{"compound": "fluorinated α-Al₂O₃(0001), θ(F) = 15.3 nm⁻²", "system": "ligand transfer F* + TaCl5 → Cl* + TaFCl4, which hands Cl to a top Al atom (originally bonded to 3 O and 3 F), 1.37 nm² cell", "method": "RPBE//r²SCAN+rVV10", "remark": "not checked against measurements; a surface atom is also pulled from its site; the product has a lower form", "ΔE_rxn (separated reactants → separated products) [eV]": 1.65, "E_des of the gaseous product [eV]": -0.55}